Calculated properties

Within BEEF-vdW, Sb3GaPAs3 (space group Cm, no. 8) (with the lattice vectors of In3GaPAs3) is found to have a calculated VBM–CBM gap of 0.00 eV.
C2H6Cl2SO (space group P21, no. 4) (pressure: 6 GPa) was studied in DD-r²SCANH, where its calculated VBM–CBM gap equals 4.64 eV.